- Fe2CoPt5Ni4 (P1): PBEsol near-Fermi-level density of states (DOS, window half-width ≈ 0.4 eV) 1.053 states/eV per atom, spin polarization around the Fermi energy -45.27 %, highest spin moment of any atom 2.977 Bohr magnetons, ΔE_mix vs. P-1 FePt3Ni2 and P-1 FeCo3Ni2 -5.198 meV atom⁻¹
- ZrFe3Ge2 (P6_3/mmc), neutral interstitial Fe, 36 atoms per supercell: r2SCAN near-Fermi-level density of states (DOS, window half-width ≈ 0.4 eV) 0.629 states/eV per atom, spin polarization around the Fermi energy -13.36 %, net magnetic moment of the simulation cell (spin only) 39.34 Bohr magnetons, highest spin moment of any atom 2.834 Bohr magnetons
- FePt3 (P4/mmm), Cr substituting for Pt (site 2 of 2), 1 in 24: PBEsol (remark: doubtful: the run may have ended in a false, metastable or unconverged electronic or spin state) near-Fermi-level density of states (DOS, window half-width ≈ 0.4 eV) 0.948 states/eV per atom, spin polarization around the Fermi energy 7.23 %, net magnetic moment of the simulation cell (spin only) 0.711 Bohr magnetons
- Pt7Cu5 (C2), Ni substitutional on Pt (site 3 of 5), 1 of 21 replaced: HSE03 near-Fermi-level density of states (DOS, window half-width ≈ 0.4 eV) 0.648 states/eV per atom